Relaxed structures from a DFT study of Ag at the coincidence interface of Mo(110) with β-Si3N4(0001)

They can include metastable forms and reference structures, such as a clean host or a free molecule. Learned potentials proposed many of the starting structures, and made any amorphous part.

A slab (AgMo90N64Si48), relaxed in r2SCAN with the first 43 atoms held:
203
Lattice="0 7.7175 0 -13.6428 0 0 0 0 36.51" pbc="T T F"
N -2.222 1.028 15.489
N -11.529 1.501 15.456
N -6.637 1.457 15.515
Si -1.19 2.458 15.539
N -9.056 4.964 15.523
N -4.761 5.199 15.489
N -13.46 5.405 15.544
Si -8.401 1.648 15.637
Si -4.013 3.615 15.604
N -2.261 3.849 15.639
Si -1.586 5.47 15.646
Si -10.848 7.625 15.613
Si -7.99 6.339 15.655
N -9.079 0.025 15.752
Si -12.052 2.371 16.849
Si -2.784 0.249 16.934
Si -5.623 1.343 16.92
N -0.108 2.521 16.851
Si -5.175 6.053 16.932
N -4.514 7.683 16.855
N -8.998 2.539 17.006
N -4.45 2.666 16.996
N -11.335 4.028 17.02
Si -9.538 4.213 17.011
Si -12.49 5.491 16.966
N -6.906 6.341 17.044
N -11.491 6.929 17.059
N -2.11 6.243 17.164
Mo -10.009 7.399 18.808
Mo -0.08 2.378 18.908
Mo -10.734 2.497 18.911
Mo -8.019 2.453 18.875
Mo -2.741 2.455 18.899
Mo -0.84 5.131 18.929
Mo -3.559 5.167 18.913
Mo -12.633 7.645 18.93
Mo -7.268 7.608 18.887
Mo -5.392 2.706 18.978
Mo -6.336 5.132 18.998
Mo -1.684 7.586 19.049
Mo -4.545 7.692 19.109
Mo -11.815 4.852 19.179
Mo -9.018 5.067 19.243
Ag -6.163 6.147 5.395
N -2.392 3.751 6.482
N -9.08 0.036 6.718
N -1.875 0.234 6.805
N -11.57 1.389 6.911
N -6.629 1.479 6.892
N -9.17 4.994 6.927
N -4.815 5.244 6.917
Si -8.076 6.22 6.881
Si -8.221 1.47 7.138
Si -3.904 3.897 7.105
N -0.078 5.213 7.133
Si -10.738 0.037 7.161
Si -1.307 6.458 7.194
Si -0.974 3.714 7.256
N -4.587 0.033 8.232
Si -5.621 1.457 8.238
Si -12.084 2.264 8.238
Si -9.623 4.102 8.246
Si -2.843 0.131 8.273
N -0.212 2.619 8.315
N -4.471 2.82 8.333
N -11.398 3.882 8.258
Si -5.321 6.13 8.285
N -8.916 2.456 8.359
Si -12.418 5.268 8.385
N -7.072 6.335 8.368
N -11.379 6.686 8.367
N -2.216 6.226 8.6
N -2.276 1.006 9.724
Si -1.237 2.399 9.744
N -2.265 3.824 9.747
N -9.121 0.029 9.766
N -11.672 1.423 9.763
N -6.594 1.497 9.768
Si -8.361 1.643 9.818
Si -4.056 3.679 9.798
N -9.127 4.886 9.785
N -4.834 5.259 9.776
Si -8.072 6.296 9.783
Si -10.885 7.566 9.834
N -13.414 5.347 9.851
Si -1.551 5.426 9.917
N -4.567 0.002 11.196
Si -2.807 0.182 11.189
Si -5.61 1.427 11.197
Si -12.124 2.284 11.191
N -0.249 2.416 11.195
N -4.533 2.828 11.235
N -11.395 3.887 11.236
Si -9.628 4.074 11.222
Si -5.311 6.115 11.206
N -7.076 6.304 11.243
N -8.87 2.478 11.257
Si -12.425 5.309 11.275
N -2.056 6.304 11.319
N -11.369 6.722 11.277
N -2.284 1.023 12.636
N -11.608 1.447 12.637
Si -1.233 2.439 12.641
N -9.089 0.032 12.732
N -6.6 1.466 12.653
Si -8.363 1.639 12.702
Si -4.037 3.67 12.681
N -2.273 3.861 12.688
N -9.106 4.912 12.673
N -13.426 5.344 12.713
N -4.818 5.253 12.651
Si -1.556 5.468 12.747
Si -8.046 6.322 12.701
Si -10.844 7.577 12.707
Si -12.102 2.325 14.047
N -4.565 0 14.112
Si -2.805 0.19 14.076
Si -5.609 1.425 14.084
N -0.224 2.45 14.065
N -8.861 2.483 14.15
N -4.523 2.809 14.121
Si -9.602 4.088 14.121
Si -12.42 5.352 14.131
Si -5.289 6.103 14.09
N -11.379 3.932 14.15
N -7.046 6.315 14.15
N -2.078 6.305 14.18
N -11.357 6.758 14.167
Mo -11.741 1.157 21.085
Mo -9.005 1.201 21.111
Mo -1.758 3.776 21.105
Mo -13.568 6.318 21.148
Mo -6.294 1.241 21.184
Mo -3.562 1.245 21.162
Mo -0.847 1.193 21.209
Mo -12.668 3.71 21.194
Mo -7.189 3.77 21.233
Mo -4.474 3.813 21.184
Mo -10.841 6.346 21.191
Mo -2.661 6.338 21.179
Mo -8.093 6.413 21.231
Mo -5.404 6.36 21.187
Mo -9.902 3.725 21.252
Mo -13.573 2.465 23.394
Mo -10.839 2.468 23.404
Mo -8.106 2.479 23.422
Mo -5.372 2.493 23.408
Mo -2.656 2.498 23.402
Mo -11.758 5.054 23.41
Mo -9.029 5.064 23.431
Mo -6.299 5.059 23.419
Mo -3.564 5.067 23.401
Mo -0.835 5.051 23.394
Mo -12.654 7.618 23.407
Mo -9.943 7.636 23.399
Mo -7.205 7.642 23.4
Mo -4.472 7.64 23.413
Mo -1.747 7.632 23.392
Mo -11.754 1.196 25.629
Mo -9.023 1.2 25.642
Mo -6.293 1.206 25.641
Mo -3.561 1.203 25.63
Mo -0.836 1.201 25.624
Mo -12.66 3.769 25.632
Mo -9.934 3.77 25.634
Mo -7.201 3.775 25.643
Mo -4.472 3.777 25.641
Mo -1.744 3.772 25.627
Mo -13.573 6.344 25.63
Mo -10.843 6.346 25.643
Mo -2.653 6.346 25.633
Mo -8.115 6.35 25.645
Mo -5.382 6.354 25.639
Mo -13.571 2.485 27.871
Mo -10.843 2.489 27.879
Mo -8.116 2.488 27.88
Mo -5.381 2.486 27.879
Mo -2.653 2.485 27.873
Mo -11.754 5.058 27.874
Mo -9.022 5.063 27.883
Mo -6.293 5.059 27.88
Mo -3.564 5.059 27.875
Mo -0.836 5.059 27.875
Mo -12.663 7.633 27.875
Mo -9.936 7.632 27.878
Mo -7.204 7.634 27.881
Mo -4.475 7.63 27.877
Mo -1.747 7.631 27.874
Mo -11.756 1.202 30.003
Mo -9.025 1.203 30.006
Mo -6.293 1.199 30.003
Mo -3.561 1.202 30.005
Mo -0.837 1.202 30.004
Mo -12.66 3.774 30.005
Mo -9.937 3.773 30.005
Mo -7.202 3.775 30.004
Mo -4.47 3.774 30.003
Mo -1.742 3.774 29.999
Mo -13.572 6.345 30.002
Mo -10.843 6.348 30.007
Mo -8.116 6.344 30.005
Mo -5.383 6.347 30.004
Mo -2.654 6.348 30.001

A slab (AgMo90N64Si48), relaxed in r2SCAN with the first 43 atoms held:
203
Lattice="0 7.7175 0 -13.6428 0 0 0 0 36.51" pbc="T T F"
N -2.222 1.028 15.489
N -11.529 1.501 15.456
N -6.637 1.457 15.515
Si -1.19 2.458 15.539
N -9.056 4.964 15.523
N -4.761 5.199 15.489
N -13.46 5.405 15.544
Si -8.401 1.648 15.637
Si -4.013 3.615 15.604
N -2.261 3.849 15.639
Si -1.586 5.47 15.646
Si -10.848 7.625 15.613
Si -7.99 6.339 15.655
N -9.079 0.025 15.752
Si -12.052 2.371 16.849
Si -2.784 0.249 16.934
Si -5.623 1.343 16.92
N -0.108 2.521 16.851
Si -5.175 6.053 16.932
N -4.514 7.683 16.855
N -8.998 2.539 17.006
N -4.45 2.666 16.996
N -11.335 4.028 17.02
Si -9.538 4.213 17.011
Si -12.49 5.491 16.966
N -6.906 6.341 17.044
N -11.491 6.929 17.059
N -2.11 6.243 17.164
Mo -10.009 7.399 18.808
Mo -0.08 2.378 18.908
Mo -10.734 2.497 18.911
Mo -8.019 2.453 18.875
Mo -2.741 2.455 18.899
Mo -0.84 5.131 18.929
Mo -3.559 5.167 18.913
Mo -12.633 7.645 18.93
Mo -7.268 7.608 18.887
Mo -5.392 2.706 18.978
Mo -6.336 5.132 18.998
Mo -1.684 7.586 19.049
Mo -4.545 7.692 19.109
Mo -11.815 4.852 19.179
Mo -9.018 5.067 19.243
Ag -3.624 6.713 5.702
N -2.423 3.729 6.478
N -9.124 0.011 6.705
N -1.981 0.198 6.742
N -11.536 1.439 6.899
N -6.68 1.455 6.905
N -9.132 4.904 6.903
N -4.83 5.243 6.879
Si -10.954 7.63 6.879
Si -3.941 3.875 7.099
N -0.114 5.197 7.136
Si -8.328 6.269 7.145
Si -8.274 1.44 7.158
Si -1.328 6.431 7.188
Si -1.009 3.702 7.276
N -4.62 0.025 8.216
Si -5.673 1.458 8.245
Si -12.075 2.266 8.227
Si -2.879 0.142 8.32
N -0.229 2.597 8.303
N -4.514 2.817 8.326
N -11.41 3.893 8.258
Si -9.639 4.067 8.261
Si -5.35 6.111 8.261
N -11.434 6.7 8.344
N -8.947 2.435 8.375
Si -12.426 5.278 8.388
N -7.103 6.341 8.358
N -2.184 6.279 8.621
N -2.298 1.028 9.724
N -11.675 1.433 9.749
Si -1.238 2.411 9.746
N -2.278 3.84 9.703
N -9.125 0.009 9.754
N -6.611 1.488 9.774
Si -8.383 1.627 9.831
Si -4.075 3.68 9.793
N -9.124 4.873 9.783
N -4.861 5.261 9.752
Si -8.088 6.292 9.835
Si -10.909 7.568 9.78
N -13.425 5.33 9.853
Si -1.544 5.43 9.932
N -4.571 0.004 11.176
Si -2.814 0.187 11.206
Si -5.619 1.429 11.205
Si -12.125 2.282 11.186
N -0.257 2.417 11.185
N -4.54 2.832 11.224
N -11.399 3.888 11.226
Si -9.637 4.067 11.233
Si -5.31 6.117 11.207
N -7.073 6.301 11.248
N -11.374 6.73 11.249
N -8.88 2.471 11.258
Si -12.423 5.315 11.275
N -2.062 6.309 11.318
N -2.288 1.028 12.635
N -11.613 1.448 12.627
Si -1.233 2.442 12.644
N -4.816 5.255 12.641
N -9.091 0.028 12.717
N -6.603 1.466 12.652
Si -8.368 1.635 12.71
Si -4.037 3.672 12.681
N -2.274 3.864 12.664
N -9.106 4.909 12.67
N -13.426 5.348 12.708
Si -8.051 6.321 12.717
Si -10.852 7.575 12.694
Si -1.553 5.471 12.753
N -4.565 0 14.096
Si -2.806 0.192 14.087
Si -5.612 1.426 14.093
Si -12.1 2.322 14.052
N -8.863 2.483 14.144
N -0.225 2.451 14.057
N -4.523 2.81 14.111
N -11.38 3.932 14.137
Si -9.605 4.089 14.13
Si -12.421 5.354 14.137
Si -5.286 6.101 14.097
N -7.044 6.313 14.144
N -2.08 6.306 14.174
N -11.358 6.759 14.154
Mo -11.741 1.158 21.086
Mo -9.004 1.203 21.109
Mo -1.758 3.777 21.105
Mo -13.568 6.318 21.148
Mo -6.293 1.242 21.184
Mo -3.562 1.246 21.161
Mo -0.847 1.193 21.207
Mo -12.669 3.71 21.193
Mo -7.19 3.771 21.231
Mo -4.474 3.814 21.183
Mo -10.84 6.348 21.19
Mo -2.662 6.339 21.18
Mo -8.093 6.414 21.231
Mo -5.404 6.362 21.187
Mo -9.903 3.726 21.253
Mo -13.573 2.466 23.394
Mo -10.839 2.469 23.404
Mo -8.106 2.481 23.422
Mo -5.372 2.494 23.407
Mo -2.655 2.499 23.402
Mo -11.759 5.056 23.41
Mo -9.029 5.065 23.43
Mo -6.299 5.06 23.419
Mo -3.564 5.068 23.401
Mo -0.835 5.051 23.394
Mo -12.654 7.619 23.406
Mo -9.943 7.637 23.399
Mo -7.205 7.644 23.4
Mo -4.472 7.641 23.413
Mo -1.747 7.633 23.392
Mo -11.753 1.197 25.629
Mo -9.022 1.201 25.642
Mo -6.293 1.207 25.641
Mo -3.561 1.204 25.629
Mo -0.835 1.202 25.624
Mo -12.66 3.77 25.631
Mo -9.934 3.771 25.634
Mo -7.201 3.776 25.643
Mo -4.472 3.778 25.641
Mo -1.744 3.773 25.627
Mo -13.573 6.345 25.629
Mo -10.842 6.347 25.643
Mo -2.652 6.347 25.633
Mo -8.115 6.351 25.645
Mo -5.382 6.355 25.639
Mo -13.571 2.486 27.87
Mo -10.843 2.49 27.879
Mo -8.116 2.489 27.879
Mo -5.381 2.487 27.878
Mo -2.653 2.487 27.873
Mo -11.754 5.059 27.873
Mo -9.022 5.064 27.882
Mo -6.293 5.06 27.88
Mo -3.564 5.06 27.875
Mo -0.836 5.06 27.875
Mo -12.663 7.634 27.875
Mo -9.936 7.633 27.878
Mo -7.203 7.636 27.881
Mo -4.475 7.631 27.877
Mo -1.747 7.632 27.874
Mo -11.756 1.203 30.003
Mo -9.025 1.204 30.005
Mo -6.293 1.201 30.003
Mo -3.561 1.203 30.005
Mo -0.837 1.204 30.003
Mo -12.66 3.776 30.005
Mo -9.936 3.774 30.005
Mo -7.202 3.776 30.004
Mo -4.469 3.775 30.003
Mo -1.742 3.775 29.999
Mo -13.572 6.346 30.002
Mo -10.843 6.35 30.007
Mo -8.116 6.346 30.005
Mo -5.383 6.348 30.004
Mo -2.654 6.349 30.001

A slab (AgMo90N64Si48, net moment 1 μB), relaxed in r2SCAN with the first 43 atoms held:
203
Lattice="0 7.7175 0 -13.6428 0 0 0 0 36.51" pbc="T T F"
N -2.222 1.028 15.489
N -11.529 1.501 15.456
N -6.637 1.457 15.515
Si -1.19 2.458 15.539
N -9.056 4.964 15.523
N -4.761 5.199 15.489
N -13.46 5.405 15.544
Si -8.401 1.648 15.637
Si -4.013 3.615 15.604
N -2.261 3.849 15.639
Si -1.586 5.47 15.646
Si -10.848 7.625 15.613
Si -7.99 6.339 15.655
N -9.079 0.025 15.752
Si -12.052 2.371 16.849
Si -2.784 0.249 16.934
Si -5.623 1.343 16.92
N -0.108 2.521 16.851
Si -5.175 6.053 16.932
N -4.514 7.683 16.855
N -8.998 2.539 17.006
N -4.45 2.666 16.996
N -11.335 4.028 17.02
Si -9.538 4.213 17.011
Si -12.49 5.491 16.966
N -6.906 6.341 17.044
N -11.491 6.929 17.059
N -2.11 6.243 17.164
Mo -10.009 7.399 18.808
Mo -0.08 2.378 18.908
Mo -10.734 2.497 18.911
Mo -8.019 2.453 18.875
Mo -2.741 2.455 18.899
Mo -0.84 5.131 18.929
Mo -3.559 5.167 18.913
Mo -12.633 7.645 18.93
Mo -7.268 7.608 18.887
Mo -5.392 2.706 18.978
Mo -6.336 5.132 18.998
Mo -1.684 7.586 19.049
Mo -4.545 7.692 19.109
Mo -11.815 4.852 19.179
Mo -9.018 5.067 19.243
Ag -0.127 0.672 6.367
N -9.18 0.061 6.727
N -2.461 4.28 6.669
N -2.111 7.643 6.671
N -5.062 5.347 6.829
Si -11.014 7.584 6.837
N -11.738 1.383 6.87
N -6.726 1.523 6.9
N -9.17 4.953 6.925
Si -4.109 4.083 7.059
Si -1.748 6.024 7.068
Si -8.311 1.48 7.154
Si -8.365 6.321 7.155
N -0.22 5.147 7.295
Si -1.176 3.765 7.687
N -4.658 0.078 8.239
Si -5.681 1.5 8.202
Si -12.096 2.285 8.239
N -4.483 2.864 8.232
Si -5.418 6.186 8.224
Si -2.907 0.079 8.258
N -11.455 3.913 8.264
Si -9.682 4.107 8.27
N -9.014 2.458 8.376
N -0.253 2.516 8.37
Si -12.489 5.315 8.39
N -7.163 6.421 8.384
N -11.444 6.708 8.357
N -2.362 6.224 8.673
N -2.176 3.812 9.542
N -2.31 0.98 9.718
Si -4.088 3.706 9.719
N -4.91 5.262 9.733
N -9.148 0.042 9.785
N -11.67 1.448 9.751
N -6.622 1.551 9.757
Si -8.401 1.658 9.822
Si -1.217 2.301 9.802
N -9.152 4.9 9.797
Si -8.12 6.325 9.844
Si -10.92 7.575 9.78
N -13.435 5.379 9.897
Si -1.545 5.485 9.924
N -4.595 0.004 11.184
Si -2.843 0.167 11.194
Si -5.62 1.446 11.171
Si -12.113 2.289 11.193
N -0.25 2.378 11.226
N -4.499 2.84 11.174
N -11.411 3.901 11.244
Si -9.648 4.085 11.238
Si -5.332 6.113 11.19
N -8.889 2.492 11.266
Si -12.427 5.336 11.29
N -7.091 6.314 11.256
N -2.087 6.29 11.34
N -11.375 6.744 11.265
N -2.3 1.014 12.633
N -11.601 1.457 12.637
N -6.595 1.493 12.638
N -2.27 3.854 12.644
N -4.829 5.249 12.633
N -9.086 0.042 12.736
Si -8.365 1.651 12.703
Si -1.24 2.422 12.659
Si -4.037 3.673 12.653
N -9.115 4.921 12.681
N -13.428 5.353 12.726
Si -8.055 6.33 12.72
Si -10.843 7.584 12.697
Si -1.552 5.463 12.757
Si -2.813 0.185 14.082
Si -5.61 1.43 14.079
Si -12.099 2.326 14.051
N -0.226 2.446 14.068
N -4.517 2.813 14.101
Si -9.606 4.09 14.129
Si -12.418 5.358 14.139
Si -5.29 6.098 14.087
N -4.57 7.715 14.104
N -8.859 2.488 14.151
N -11.382 3.935 14.152
N -7.045 6.315 14.15
N -2.087 6.298 14.182
N -11.355 6.763 14.161
Mo -11.74 1.158 21.086
Mo -9.003 1.203 21.11
Mo -1.757 3.777 21.105
Mo -13.567 6.319 21.148
Mo -6.293 1.242 21.184
Mo -3.561 1.246 21.162
Mo -0.846 1.194 21.208
Mo -12.668 3.711 21.194
Mo -7.188 3.771 21.232
Mo -4.473 3.815 21.184
Mo -10.84 6.348 21.19
Mo -2.66 6.34 21.179
Mo -8.092 6.415 21.231
Mo -5.403 6.362 21.187
Mo -9.901 3.727 21.252
Mo -13.571 2.467 23.394
Mo -10.837 2.471 23.404
Mo -8.104 2.482 23.422
Mo -5.37 2.495 23.407
Mo -2.654 2.501 23.402
Mo -11.757 5.057 23.41
Mo -9.027 5.066 23.431
Mo -6.297 5.061 23.419
Mo -3.562 5.069 23.401
Mo -0.833 5.053 23.394
Mo -12.653 7.621 23.406
Mo -9.941 7.639 23.399
Mo -7.203 7.645 23.4
Mo -4.471 7.642 23.413
Mo -1.745 7.634 23.392
Mo -11.751 1.199 25.629
Mo -9.02 1.204 25.642
Mo -6.29 1.209 25.641
Mo -3.558 1.207 25.629
Mo -0.833 1.204 25.624
Mo -12.658 3.773 25.632
Mo -9.931 3.773 25.634
Mo -7.199 3.778 25.643
Mo -4.47 3.781 25.641
Mo -1.741 3.775 25.627
Mo -13.57 6.347 25.63
Mo -10.84 6.349 25.643
Mo -2.65 6.349 25.633
Mo -8.112 6.353 25.645
Mo -5.379 6.358 25.639
Mo -13.567 2.489 27.871
Mo -10.84 2.493 27.879
Mo -8.112 2.492 27.88
Mo -5.377 2.49 27.878
Mo -2.649 2.489 27.873
Mo -11.75 5.062 27.874
Mo -9.019 5.067 27.883
Mo -6.29 5.063 27.88
Mo -3.561 5.063 27.875
Mo -0.833 5.063 27.875
Mo -12.66 7.637 27.875
Mo -9.933 7.636 27.878
Mo -7.2 7.638 27.881
Mo -4.471 7.634 27.877
Mo -1.744 7.635 27.874
Mo -11.752 1.206 30.003
Mo -9.021 1.208 30.006
Mo -6.289 1.204 30.003
Mo -3.558 1.207 30.005
Mo -0.833 1.207 30.004
Mo -12.656 3.779 30.005
Mo -9.933 3.777 30.005
Mo -7.198 3.779 30.004
Mo -4.466 3.779 30.003
Mo -1.738 3.779 29.999
Mo -13.568 6.35 30.002
Mo -8.113 6.349 30.005
Mo -10.84 6.353 30.007
Mo -5.379 6.351 30.004
Mo -2.651 6.352 30.001
